Relaxed structures from a DFT study of these cases:
- a Se vacancy with added H near the interface of amorphous Al2O3 on monolayer WSe2
- a Se vacancy near the interface of amorphous Al2O3 on monolayer WSe2

They can include metastable forms and reference structures, such as a clean host or a free molecule. Learned potentials proposed many of the starting structures, and made any amorphous part.

A periodic cell (Al64H9O100Se31W16, charge +1), relaxed in r2SCAN+rVV10:
220
Lattice="13.1978 0 0 0 11.4296 0 0 0 19.3007" pbc="T T T"
Se 10.721 1.02 1.386
Se 4.123 1.016 1.547
Se 7.447 1.009 1.514
Se 2.472 3.877 1.549
Se 4.131 6.715 1.536
Se 7.447 6.722 1.54
Se 2.47 9.589 1.544
Se 5.775 9.59 1.524
Se 9.072 9.62 1.506
Se 12.376 9.629 1.522
Se 0.829 0.992 1.561
Se 5.78 3.869 1.551
Se 9.093 3.882 1.556
Se 12.329 3.912 1.585
Se 0.808 6.74 1.575
Se 10.726 6.755 1.575
W 9.175 0.127 3.128
W 12.258 0.131 3.141
W 2.485 0.056 3.221
W 5.792 0.066 3.198
W 10.713 2.795 3.157
W 0.804 2.927 3.207
W 4.122 2.919 3.22
W 7.453 2.906 3.2
W 2.481 5.776 3.217
W 5.792 5.779 3.213
W 9.09 5.781 3.233
W 4.132 8.624 3.192
W 7.431 8.646 3.186
W 0.811 8.667 3.216
W 10.721 8.682 3.196
W 12.348 5.795 3.253
Se 0.744 1.023 4.828
Se 7.521 1.007 4.843
Se 5.777 9.589 4.848
Se 9.093 9.674 4.817
Se 4.145 1.015 4.885
Se 9.121 3.79 4.867
Se 12.313 3.798 4.869
Se 2.461 3.868 4.886
Se 5.797 3.864 4.875
Se 0.823 6.744 4.873
Se 4.141 6.723 4.87
Se 7.438 6.748 4.881
Se 10.711 6.781 4.902
Se 2.491 9.575 4.864
Se 12.318 9.691 4.854
H 12.677 0.684 6.656
H 1.347 7.346 7.047
H 1.79 10.569 6.956
H 9.495 6.192 7.406
O 12.313 0.518 7.557
H 7.42 8.446 7.766
O 6.949 9.298 7.804
O 9.698 10.285 7.782
O 1.349 2.26 7.944
O 9.405 5.394 7.933
O 1.458 10.446 7.854
O 1.275 7.519 8.005
Al 10.565 0.421 8.126
O 6.819 6.106 8.133
O 4.175 7.465 8.13
O 9.043 1.144 8.203
O 6.573 0.408 8.301
O 7.018 3.369 8.331
O 4.245 1.894 8.404
O 11.522 3.109 8.364
O 12.023 5.868 8.367
O 12.09 8.885 8.37
Al 7.984 10.842 8.363
Al 5.29 8.886 8.5
Al 12.991 2.332 8.607
O 4.344 4.697 8.55
O 4.192 10.255 8.623
Al 12.999 10.43 8.609
Al 5.327 3.262 8.716
Al 12.822 7.284 8.748
Al 7.885 4.944 8.823
Al 10.824 4.676 8.858
Al 5.319 6.266 8.906
Al 5.019 0.373 8.994
Al 2.584 1.968 9.086
Al 8.197 2.318 9.125
Al 2.687 7.264 9.06
Al 10.525 9.406 9.056
Al 2.441 10.217 9.402
O 9.261 3.679 9.558
O 11.413 11.056 9.567
O 5.901 7.975 9.838
O 2.271 5.786 9.898
O 9.702 8.162 9.87
O 2.657 0.433 10.021
O 0.702 10.037 10.058
O 8.345 10.45 10.098
Al 3.577 4.561 10.23
O 2.84 8.605 10.236
O 13.137 1.707 10.26
O 2.443 3.127 10.453
O 5.234 3.346 10.547
O 0.065 7.363 10.491
O 5.054 0.588 10.737
O 7.68 1.698 10.656
O 7.545 4.997 10.67
O 10.588 5.462 10.665
O 4.878 5.883 10.67
Al 8.464 8.92 11.125
Al 11.937 0.693 11.186
Al 0.968 5.922 11.152
O 0.029 4.387 11.269
Al 9.166 4.401 11.279
Al 10.639 7.211 11.289
Al 13.136 9.154 11.405
Al 8.503 0.24 11.46
Al 5.696 7.607 11.514
O 10.207 0.868 11.629
Al 6.089 1.776 11.579
Al 0.914 2.732 11.568
Al 5.986 4.705 11.619
Al 3.477 0.562 11.673
O 11.394 8.834 11.675
O 9.032 7.423 11.989
Al 2.932 8.592 12.033
O 6.839 8.89 12.029
O 10.398 3.422 12.162
Al 11.685 4.672 12.175
O 12.602 10.786 12.252
O 3.529 10.309 12.414
O 1.815 1.004 12.538
O 1.972 6.188 12.518
O 9.018 10.053 12.485
O 7.005 0.385 12.571
O 1.249 8.808 12.577
O 12.505 1.794 12.663
O 6.569 3.252 12.673
O 6.398 6.314 12.665
O 11.632 6.435 12.654
O 4.34 7.75 12.663
O 4.272 1.839 12.811
O 4.468 4.731 13.045
O 1.766 3.437 13.098
O 8.707 5.067 13.126
Al 10.766 9.957 13.074
Al 10.538 1.871 13.225
Al 8.058 6.707 13.176
Al 0.273 0.462 13.505
Al 7.29 9.616 13.62
Al 2.6 5.085 13.741
O 8.694 2.151 13.768
O 12.189 4.248 13.83
Al 4.966 6.431 13.836
Al 2.714 1.929 13.912
Al 5.177 3.185 13.94
O 10.757 0.04 14.047
Al 7.971 3.747 13.995
Al 3.893 10.333 14.145
Al 7.467 0.962 14.156
Al 11.764 7.019 14.294
Al 1.129 8.921 14.317
Al 0.451 3.53 14.407
O 7.835 7.996 14.363
O 10.932 8.645 14.37
O 5.526 9.917 14.634
O 0.449 10.506 14.724
O 7.878 10.825 14.8
O 3.281 0.418 14.875
O 0.903 1.829 14.865
O 6.105 1.777 14.948
O 6.511 4.288 14.885
O 3.529 6.166 14.858
O 2.829 9.058 14.866
O 10.94 2.28 14.983
O 3.633 3.167 14.973
O 0.161 7.594 14.971
O 1.377 4.887 15.07
Al 11.166 4.017 15.309
O 11.033 5.891 15.465
O 5.799 6.928 15.491
Al 10.595 0.611 15.738
O 9.291 4.127 15.82
Al 7.511 7.607 16.106
Al 10.52 8.913 16.117
O 12.758 3.58 16.243
O 8.903 1.164 16.395
Al 4.348 6.403 16.377
Al 5.719 10.112 16.418
O 12.202 0.487 16.543
O 9.365 7.673 16.519
O 9.885 10.445 16.542
Al 6.569 4.671 16.592
Al 9.591 5.904 16.648
Al 0.149 10.537 16.555
Al 8.19 10.87 16.552
Al 3.169 0.485 16.652
Al 6.035 1.729 16.721
Al 0.244 1.816 16.662
Al 3.575 3.449 16.734
Al 0.841 4.785 16.738
Al 2.98 8.926 16.686
Al 0.133 7.769 16.796
O 7.139 9.186 16.842
O 7.727 5.944 16.902
O 12.102 9.036 16.895
Al 8.907 2.788 16.982
O 4.797 4.765 17.023
O 1.293 9.131 17.027
O 4.022 10.351 16.979
O 6.55 0.116 17.1
O 1.465 0.461 17.089
O 4.285 1.836 17.176
O 7.108 3.072 17.276
O 1.976 3.587 17.368
O 3.681 7.566 17.397
O 0.294 6.226 17.5
O 10.219 2.858 18.131
O 10.438 5.43 18.118
H 11.354 5.739 18.153
H 11.749 2.353 18.308
H 10.394 3.823 18.312
O 12.745 2.143 18.389
H 13.137 2.87 18.894

A periodic cell (Al64H9O100Se31W16, charge +1), relaxed in r2SCAN+rVV10:
220
Lattice="13.1978 0 0 0 11.4296 0 0 0 19.3007" pbc="T T T"
Se 9.685 10.375 1.368
Se 4.726 1.811 1.534
Se 8.068 1.805 1.518
Se 4.737 7.492 1.535
Se 8.038 7.533 1.521
Se 6.399 10.349 1.489
Se 3.07 10.367 1.539
Se 12.948 10.364 1.541
Se 1.434 1.796 1.582
Se 11.289 1.789 1.567
Se 3.071 4.654 1.565
Se 6.393 4.659 1.56
Se 9.665 4.678 1.594
Se 12.957 4.686 1.615
Se 1.418 7.513 1.578
Se 11.331 7.559 1.562
W 9.665 0.712 3.147
W 8.134 9.483 3.115
W 3.093 0.842 3.214
W 6.406 0.836 3.157
W 12.95 0.836 3.216
W 4.737 3.708 3.222
W 8.036 3.693 3.233
W 11.298 3.697 3.245
W 3.097 6.555 3.224
W 6.398 6.578 3.215
W 9.677 6.606 3.222
W 1.414 9.431 3.217
W 4.749 9.405 3.179
W 11.208 9.498 3.161
W 1.428 3.707 3.251
W 12.952 6.593 3.257
Se 8.062 1.701 4.847
Se 6.464 10.375 4.793
Se 11.251 1.713 4.86
Se 1.422 1.779 4.884
Se 4.767 1.781 4.862
Se 3.091 4.652 4.907
Se 6.391 4.664 4.893
Se 9.661 4.675 4.901
Se 12.952 4.657 4.917
Se 1.438 7.525 4.868
Se 4.756 7.521 4.872
Se 8.065 7.625 4.855
Se 11.265 7.627 4.889
Se 3.108 10.36 4.858
Se 12.882 10.377 4.864
H 9.944 10.303 6.718
H 1.531 8.035 7.033
H 2.041 11.397 6.979
H 9.777 6.756 7.487
O 9.695 10.474 7.633
O 12.75 1.245 7.711
H 7.585 9.136 7.738
O 7.079 9.962 7.834
O 1.731 11.018 7.809
O 1.785 3.043 7.959
O 9.677 5.929 7.966
O 1.437 8.13 8.002
O 7.061 6.617 8.148
O 4.381 8.036 8.116
O 9.435 1.571 8.188
O 7.282 3.905 8.269
Al 8.259 11.414 8.328
O 6.966 1.142 8.411
Al 11.143 1.739 8.364
O 4.567 2.469 8.405
O 12.283 6.38 8.384
O 12.263 9.542 8.351
Al 0.22 2.762 8.502
O 11.775 3.474 8.461
Al 5.457 9.459 8.519
Al 0.013 11.106 8.52
O 4.577 5.265 8.566
O 4.47 10.893 8.609
Al 5.603 3.861 8.722
Al 12.967 7.897 8.721
Al 8.144 5.447 8.813
Al 11.079 5.192 8.899
Al 5.555 6.839 8.896
Al 5.339 0.974 9.003
Al 8.363 2.718 9.018
Al 2.87 7.885 9.023
Al 2.935 2.606 9.128
Al 10.713 10.139 9.103
Al 2.658 10.855 9.371
O 9.515 4.123 9.505
O 11.567 0.294 9.569
O 6.113 8.521 9.812
O 2.495 6.414 9.882
O 10.093 8.739 9.9
O 2.935 1.048 10.028
O 0.911 10.648 9.995
O 8.808 10.971 10.012
Al 3.795 5.208 10.233
O 3.084 9.234 10.19
O 0.271 2.297 10.256
O 2.764 3.74 10.509
O 5.594 3.865 10.533
O 0.242 7.94 10.471
O 5.356 1.133 10.744
O 8.014 2.22 10.654
O 7.841 5.515 10.655
O 10.854 5.967 10.66
O 5.15 6.42 10.668
Al 1.186 6.511 11.141
Al 8.824 9.44 11.127
Al 12.262 1.267 11.198
Al 9.443 4.879 11.243
O 0.289 4.955 11.269
Al 10.979 7.764 11.283
Al 0.213 9.757 11.379
Al 8.849 0.782 11.451
Al 5.998 8.164 11.497
Al 6.414 2.324 11.557
Al 1.192 3.321 11.565
Al 6.267 5.24 11.6
Al 3.77 1.137 11.68
O 10.525 1.429 11.665
O 11.701 9.397 11.757
O 9.355 7.945 11.984
Al 3.234 9.199 11.988
O 7.166 9.443 11.971
O 10.681 3.949 12.161
Al 11.954 5.205 12.194
O 12.929 11.369 12.244
O 3.837 10.88 12.403
O 2.229 6.713 12.492
O 1.547 9.37 12.534
O 9.325 10.604 12.466
O 7.327 0.91 12.555
O 2.121 1.55 12.557
O 6.692 6.869 12.635
O 4.622 8.311 12.618
O 12.814 2.366 12.672
O 6.868 3.788 12.667
O 11.927 6.968 12.653
O 4.562 2.399 12.814
O 4.769 5.276 13.029
O 2.04 3.989 13.109
O 8.991 5.593 13.126
Al 11.06 10.497 13.111
Al 10.836 2.416 13.249
Al 8.36 7.237 13.161
Al 0.583 1.024 13.51
Al 7.588 10.17 13.591
Al 2.862 5.636 13.732
O 8.986 2.693 13.784
O 12.463 4.791 13.847
Al 5.247 6.98 13.802
Al 3 2.483 13.919
Al 5.457 3.725 13.93
Al 8.223 4.272 13.95
O 11.061 0.582 14.067
Al 7.762 1.495 14.148
Al 4.187 10.892 14.137
Al 12.054 7.566 14.297
O 8.125 8.544 14.333
Al 1.422 9.473 14.283
Al 0.729 4.073 14.419
O 11.212 9.184 14.395
O 5.827 10.47 14.605
O 0.744 11.054 14.719
O 3.809 6.722 14.825
O 3.122 9.61 14.84
O 8.185 11.363 14.792
O 3.577 0.97 14.875
O 6.397 2.309 14.935
O 1.198 2.378 14.881
O 6.799 4.819 14.879
O 11.235 2.825 15
O 3.922 3.718 14.972
O 0.459 8.149 14.954
O 1.658 5.435 15.078
Al 11.454 4.567 15.34
O 11.337 6.449 15.484
O 6.087 7.472 15.451
Al 10.897 1.157 15.76
O 9.624 4.681 15.893
Al 7.803 8.148 16.081
Al 10.814 9.45 16.14
O 13.047 4.127 16.264
Al 4.64 6.945 16.344
O 9.206 1.708 16.415
Al 6.018 10.656 16.394
O 9.647 8.216 16.522
Al 8.489 11.413 16.549
O 12.506 1.038 16.564
Al 6.862 5.209 16.584
O 10.183 10.987 16.556
Al 0.451 11.084 16.554
Al 3.468 1.028 16.651
Al 6.331 2.27 16.709
Al 0.551 2.37 16.69
Al 3.866 3.992 16.733
Al 1.133 5.331 16.749
Al 9.887 6.448 16.675
Al 3.277 9.469 16.662
Al 0.438 8.317 16.785
O 7.429 9.725 16.822
O 8.007 6.492 16.892
O 12.403 9.579 16.901
Al 9.205 3.33 17.014
O 5.086 5.312 17.005
O 1.596 9.68 17.018
O 4.323 10.891 16.957
O 6.846 0.657 17.086
O 1.768 1.006 17.097
O 4.582 2.381 17.17
O 7.397 3.613 17.273
O 2.263 4.117 17.369
O 3.978 8.108 17.367
O 0.606 6.782 17.503
O 10.491 3.396 18.194
O 10.735 6.007 18.157
H 11.649 6.319 18.188
H 12.049 2.888 18.35
O 13.046 2.699 18.425
H 10.678 4.359 18.361
H 0.228 3.438 18.925

A periodic cell (Al64H9O100Se31W16, charge +1), relaxed in r2SCAN+rVV10:
220
Lattice="13.1978 0 0 0 11.4296 0 0 0 19.3007" pbc="T T T"
Se 11.098 1.048 1.41
Se 1.205 1.037 1.542
Se 4.51 1.057 1.546
Se 7.839 1.051 1.534
Se 4.523 6.754 1.542
Se 2.857 9.628 1.54
Se 6.168 9.629 1.531
Se 9.462 9.659 1.517
Se 12.769 9.664 1.52
Se 2.859 3.91 1.552
Se 6.173 3.914 1.557
Se 9.486 3.924 1.584
Se 12.722 3.939 1.595
Se 1.202 6.772 1.574
Se 7.842 6.764 1.554
Se 11.117 6.781 1.575
W 9.57 0.16 3.148
W 12.657 0.164 3.145
W 2.858 0.098 3.213
W 6.17 0.105 3.2
W 11.103 2.827 3.175
W 1.196 2.948 3.214
W 4.512 2.958 3.221
W 7.84 2.955 3.214
W 2.873 5.81 3.221
W 6.182 5.821 3.22
W 9.485 5.823 3.248
W 1.206 8.703 3.213
W 4.515 8.669 3.194
W 7.825 8.689 3.198
W 11.118 8.713 3.193
W 12.74 5.829 3.253
Se 1.122 1.046 4.846
Se 7.898 1.045 4.841
Se 6.162 9.636 4.846
Se 9.504 9.703 4.832
Se 12.713 9.726 4.85
Se 4.516 1.052 4.881
Se 9.516 3.832 4.883
Se 12.71 3.83 4.877
Se 2.847 3.898 4.889
Se 6.177 3.909 4.882
Se 1.215 6.781 4.868
Se 4.529 6.768 4.874
Se 7.827 6.79 4.892
Se 11.113 6.819 4.909
Se 2.873 9.623 4.873
H 1.21 7.45 7.018
H 8.62 1.388 7.051
H 1.619 11.079 7.055
H 9.393 6.188 7.423
O 12.189 0.582 7.651
O 6.747 9.004 7.848
O 1.353 10.508 7.787
O 9.145 1.591 7.858
O 1.294 2.205 7.925
H 7.084 8.073 7.911
O 9.441 10.432 7.896
O 9.288 5.399 7.961
O 1.107 7.617 7.978
Al 10.5 0.476 8.128
O 3.989 7.399 8.121
O 6.571 0.275 8.229
O 6.689 6.166 8.207
O 6.928 3.384 8.328
O 11.847 5.992 8.344
O 11.91 8.993 8.335
O 4.2 1.856 8.394
O 11.518 3.199 8.407
Al 7.707 10.437 8.444
Al 12.863 2.163 8.461
Al 5.035 8.816 8.522
Al 12.868 10.542 8.515
O 4.229 4.658 8.561
O 4.074 10.266 8.576
Al 5.235 3.246 8.741
Al 12.656 7.396 8.718
Al 4.986 0.338 8.949
Al 10.764 4.713 8.866
Al 7.776 4.982 8.853
Al 5.15 6.237 8.943
Al 2.487 7.287 9.04
Al 2.509 1.954 9.076
Al 8.135 2.375 9.123
Al 10.387 9.49 9.12
Al 2.286 10.253 9.356
O 9.178 3.694 9.599
O 11.156 11.085 9.657
O 2.107 5.798 9.855
O 5.631 7.967 9.899
O 9.592 8.192 9.895
O 2.565 0.43 10.026
O 0.542 10.058 9.983
O 13.028 1.687 10.227
Al 3.397 4.581 10.208
O 2.701 8.636 10.199
O 8.128 10.359 10.162
O 2.349 3.124 10.435
O 5.206 3.271 10.546
O 13.142 7.399 10.462
O 7.612 1.61 10.566
O 4.994 0.536 10.696
O 7.438 5.003 10.685
O 10.497 5.475 10.678
O 4.729 5.806 10.688
Al 0.821 5.939 11.134
Al 11.819 0.705 11.172
Al 8.388 8.882 11.204
Al 9.076 4.425 11.302
O 13.111 4.395 11.26
Al 10.572 7.21 11.3
Al 13.034 9.184 11.372
Al 8.407 0.197 11.478
Al 6.009 1.751 11.54
Al 0.772 2.733 11.508
Al 5.865 4.663 11.624
Al 5.582 7.599 11.569
Al 3.405 0.527 11.657
O 10.084 0.885 11.661
O 11.304 8.831 11.688
O 8.963 7.387 12.024
Al 2.838 8.596 12.001
O 6.753 8.843 12.079
O 10.295 3.427 12.178
Al 11.589 4.663 12.186
O 12.498 10.791 12.238
O 3.479 10.277 12.4
O 1.743 0.935 12.547
O 1.872 6.15 12.479
O 1.156 8.813 12.545
O 8.947 10.043 12.498
O 6.919 0.403 12.556
O 12.422 1.798 12.65
O 6.492 3.221 12.666
O 6.288 6.29 12.672
O 11.572 6.43 12.655
O 4.211 7.717 12.678
O 4.192 1.805 12.784
O 4.379 4.688 13.047
O 1.66 3.397 13.063
O 8.602 5.049 13.137
Al 10.693 9.949 13.09
Al 10.436 1.868 13.238
Al 7.952 6.681 13.192
Al 0.188 0.447 13.486
Al 2.488 5.049 13.716
Al 7.156 9.558 13.686
O 8.601 2.137 13.789
O 12.088 4.236 13.836
Al 4.858 6.383 13.848
Al 2.617 1.89 13.887
Al 5.081 3.138 13.932
Al 7.857 3.719 13.978
O 10.678 0.029 14.057
Al 3.806 10.3 14.139
Al 7.376 0.942 14.154
Al 11.681 7.004 14.302
Al 1.036 8.907 14.293
Al 0.349 3.488 14.377
O 7.738 7.956 14.391
O 10.841 8.626 14.378
O 5.438 9.871 14.64
O 0.35 10.485 14.711
O 7.777 10.803 14.799
O 3.208 0.387 14.864
O 6.009 1.745 14.945
O 0.814 1.8 14.853
O 6.413 4.258 14.883
O 3.419 6.12 14.856
O 2.733 9.035 14.857
O 10.848 2.266 14.988
O 3.535 3.121 14.956
O 1.274 4.845 15.044
O 0.082 7.578 14.961
Al 11.079 4.002 15.325
O 10.95 5.882 15.475
O 5.695 6.887 15.497
Al 10.514 0.597 15.747
O 9.218 4.117 15.849
Al 7.418 7.569 16.135
Al 10.428 8.886 16.127
O 12.664 3.552 16.244
O 8.812 1.141 16.392
Al 4.239 6.363 16.378
Al 5.628 10.083 16.433
O 9.271 7.647 16.537
O 9.795 10.422 16.542
Al 0.062 10.517 16.547
Al 3.086 0.455 16.639
O 12.121 0.473 16.55
Al 6.473 4.643 16.592
Al 8.103 10.854 16.554
Al 5.946 1.703 16.721
Al 0.177 1.799 16.656
Al 3.479 3.41 16.717
Al 0.748 4.755 16.718
Al 9.507 5.878 16.667
Al 2.885 8.898 16.679
Al 0.051 7.748 16.791
O 7.046 9.157 16.846
O 7.63 5.913 16.917
O 12.014 9.01 16.893
Al 8.824 2.764 16.986
O 4.697 4.726 17.017
O 1.203 9.114 17.027
O 3.933 10.32 16.974
O 6.46 0.09 17.101
O 1.386 0.432 17.07
O 4.195 1.806 17.169
O 7.019 3.045 17.27
O 1.877 3.545 17.345
O 3.579 7.535 17.39
O 0.225 6.203 17.485
O 10.145 2.811 18.127
O 10.356 5.411 18.136
H 11.268 5.731 18.178
H 11.726 2.31 18.327
H 10.327 3.771 18.311
O 12.719 2.118 18.396
H 13.111 2.855 18.893

A periodic cell (Al64H9O100Se31W16, charge +1), relaxed in r2SCAN+rVV10:
220
Lattice="13.1978 0 0 0 11.4296 0 0 0 19.3007" pbc="T T T"
Se 9.753 10.424 1.35
Se 4.796 1.86 1.53
Se 8.136 1.852 1.509
Se 4.807 7.546 1.529
Se 8.109 7.583 1.508
Se 11.404 7.604 1.543
Se 3.143 10.418 1.532
Se 6.468 10.401 1.478
Se 13.02 10.413 1.525
Se 1.504 1.845 1.571
Se 11.355 1.835 1.558
Se 3.143 4.701 1.557
Se 6.462 4.707 1.556
Se 9.737 4.721 1.583
Se 13.03 4.731 1.602
Se 1.491 7.561 1.566
W 9.732 0.757 3.135
W 8.204 9.537 3.102
W 11.277 9.544 3.141
W 3.161 0.892 3.208
W 6.477 0.882 3.151
W 13.019 0.883 3.203
W 8.111 3.74 3.224
W 11.369 3.744 3.235
W 1.498 3.754 3.242
W 4.804 3.756 3.218
W 3.167 6.604 3.216
W 6.469 6.631 3.202
W 13.023 6.64 3.242
W 9.751 6.651 3.206
W 1.485 9.48 3.205
W 4.824 9.461 3.175
Se 8.136 1.747 4.839
Se 11.318 1.757 4.847
Se 8.145 7.679 4.838
Se 6.546 10.424 4.794
Se 12.946 10.422 4.848
Se 1.486 1.826 4.877
Se 4.837 1.826 4.856
Se 3.157 4.701 4.9
Se 6.465 4.713 4.878
Se 9.737 4.724 4.89
Se 13.023 4.706 4.905
Se 1.505 7.575 4.856
Se 4.825 7.575 4.862
Se 11.336 7.677 4.871
Se 3.175 10.411 4.853
H 9.604 9.859 6.92
H 1.483 8.081 7.023
H 2.039 11.404 7.003
H 6.887 6.268 7.147
H 9.73 6.811 7.592
O 9.687 10.53 7.606
O 12.74 1.257 7.718
O 1.721 11.021 7.828
O 6.977 10.096 7.853
O 1.778 3.033 7.977
O 9.621 5.95 8.004
O 1.393 8.146 7.995
O 6.993 6.505 8.081
O 4.37 8.003 8.133
O 9.436 1.572 8.176
O 7.254 3.891 8.272
O 12.232 9.561 8.346
Al 8.145 11.308 8.32
Al 11.125 1.748 8.357
O 4.545 2.392 8.428
O 12.226 6.403 8.377
O 6.998 1.238 8.507
Al 0.207 2.765 8.512
O 11.764 3.491 8.474
Al 5.54 9.443 8.496
Al 13.192 11.111 8.528
O 4.583 5.21 8.569
Al 12.918 7.919 8.717
O 4.435 10.826 8.695
Al 5.578 3.776 8.761
Al 11.061 5.192 8.916
Al 8.183 5.317 8.882
Al 5.354 0.897 9.028
Al 8.28 2.603 9.008
Al 5.465 6.815 8.969
Al 2.831 7.886 9.002
Al 2.912 2.548 9.145
Al 10.668 10.176 9.088
Al 2.65 10.824 9.395
O 9.478 4.109 9.523
O 11.558 0.306 9.576
O 2.426 6.393 9.819
O 6.141 8.369 9.788
O 10.107 8.75 9.896
O 0.888 10.627 10.002
O 8.809 10.979 10.029
O 2.901 1.018 10.068
Al 3.7 5.191 10.198
O 3.033 9.183 10.214
O 0.255 2.292 10.264
O 2.741 3.711 10.511
O 0.184 7.927 10.473
O 5.618 3.791 10.551
O 7.785 5.537 10.636
O 8.03 2.234 10.709
O 10.825 5.954 10.669
O 5.057 6.339 10.686
O 5.349 1.088 10.772
Al 1.15 6.506 11.12
Al 8.823 9.445 11.112
Al 12.247 1.256 11.199
O 0.267 4.946 11.273
Al 9.41 4.865 11.27
Al 10.974 7.766 11.28
Al 0.188 9.756 11.392
Al 8.848 0.778 11.462
Al 6.001 8.186 11.508
Al 6.407 2.297 11.572
Al 1.166 3.303 11.579
Al 6.208 5.201 11.621
Al 3.758 1.106 11.696
O 10.522 1.41 11.694
O 11.683 9.394 11.79
O 7.15 9.465 11.94
O 9.331 7.937 11.961
Al 3.195 9.153 12.003
O 10.662 3.938 12.174
Al 11.931 5.197 12.2
O 12.923 11.369 12.253
O 2.243 6.697 12.443
O 3.799 10.847 12.414
O 9.307 10.588 12.487
O 7.322 0.875 12.581
O 2.108 1.54 12.576
O 6.67 6.866 12.614
O 4.614 8.3 12.613
O 1.51 9.342 12.553
O 12.808 2.365 12.68
O 6.859 3.772 12.688
O 11.902 6.96 12.662
O 4.551 2.377 12.829
O 4.768 5.256 13.048
O 2.027 3.984 13.111
O 8.956 5.582 13.101
Al 8.338 7.235 13.143
Al 11.04 10.492 13.13
Al 10.825 2.405 13.263
Al 0.571 1.018 13.519
Al 7.588 10.195 13.567
Al 2.846 5.63 13.717
O 8.976 2.684 13.797
Al 5.236 6.97 13.798
Al 2.99 2.471 13.928
Al 5.451 3.705 13.948
O 12.447 4.784 13.851
Al 8.221 4.267 13.977
O 11.052 0.574 14.091
Al 4.164 10.875 14.143
Al 7.755 1.488 14.168
Al 12.031 7.564 14.303
O 8.097 8.543 14.312
Al 1.395 9.471 14.299
Al 0.715 4.067 14.422
O 11.193 9.18 14.413
O 5.808 10.47 14.604
O 0.725 11.053 14.735
O 3.788 6.721 14.81
O 8.174 11.353 14.81
O 3.559 0.956 14.886
O 1.186 2.377 14.892
O 6.788 4.813 14.891
O 3.099 9.596 14.851
O 6.387 2.3 14.953
O 11.221 2.819 15.014
O 3.91 3.703 14.981
O 0.435 8.143 14.967
O 1.642 5.438 15.069
Al 11.439 4.561 15.343
O 6.065 7.465 15.443
O 11.311 6.439 15.483
Al 10.884 1.153 15.78
O 9.586 4.675 15.865
Al 7.779 8.148 16.066
Al 10.796 9.45 16.155
O 13.034 4.129 16.265
Al 4.616 6.937 16.333
O 9.186 1.702 16.423
Al 6.003 10.653 16.39
O 9.622 8.216 16.511
O 12.494 1.04 16.585
Al 6.842 5.205 16.594
O 10.169 10.985 16.583
Al 0.436 11.084 16.571
Al 8.472 11.404 16.565
Al 3.455 1.018 16.66
Al 6.317 2.262 16.727
Al 0.544 2.372 16.697
Al 3.85 3.982 16.739
Al 1.12 5.333 16.744
Al 9.86 6.449 16.665
Al 3.259 9.46 16.671
Al 0.419 8.315 16.797
O 7.408 9.715 16.823
O 7.985 6.492 16.889
O 12.385 9.576 16.917
Al 9.185 3.328 17.008
O 5.064 5.308 17.005
O 1.578 9.677 17.032
O 4.309 10.879 16.965
O 6.83 0.648 17.101
O 1.755 1.003 17.109
O 4.566 2.373 17.183
O 7.38 3.61 17.285
O 2.244 4.114 17.366
O 3.95 8.089 17.366
O 0.589 6.776 17.509
O 10.71 6.011 18.146
O 10.482 3.406 18.175
H 11.627 6.317 18.17
H 10.663 4.369 18.345
O 13.046 2.715 18.43
H 12.05 2.9 18.35
H 0.226 3.463 18.92
